Calculated properties

An O atom (bonded to 3 In and 1 Ga at 1.95 to 2.34 Å) in amorphous InGaZnO4 quenched at 3 K/ps (sample 7, generated by quenching, no defect introduced) was studied in r²SCAN with semicore states (remark: such values missed their lab check; a learned potential made the glass), where its ¹⁷O quadrupole coupling constant (C_Q) equals -2.72 MHz.

Within r2SCAN meta-GGA, an O atom (bonded to 1 Ga and 3 Zn at 1.93 to 2.17 Å) in amorphous Ga-Zn oxide (Ga:Zn = 1:5) (defect-free, quenched sample 1) (remark: such values missed their lab check; a learned potential made the glass) is found to have a ¹⁷O quadrupole coupling constant (C_Q) of 3.05 MHz and an EFG asymmetry parameter η of 0.49.

Within LAK on r²SCAN geometries, an O atom (bonded to 1 In and 2 Ga at 1.90 to 2.14 Å) in amorphous InGaO_x (In/Ga = 1/5) (sample 1, generated by quenching, no defect introduced) (remark: such values missed their lab check; a learned potential made the glass) is found to have a ¹⁷O quadrupole coupling constant (C_Q) of 3.82 MHz.

An O atom (bonded to 3 In; 3.66 Å from the defect) at an O vacancy holding one H (charge +1; as H on metal; the missing O was bonded to 4 In and 1 Zn; nearest metals Zn at 1.9 Å, In at 2.4 Å, In at 2.6 Å, In at 2.8 Å and In at 2.8 Å) in amorphous InZnO_x (In/Zn = 5/1) was studied in r2SCAN meta-GGA (remark: such values missed their lab check; a learned potential made the glass), where its ¹⁷O quadrupole coupling constant (C_Q) equals 5.66 MHz and its EFG asymmetry parameter η equals 0.55.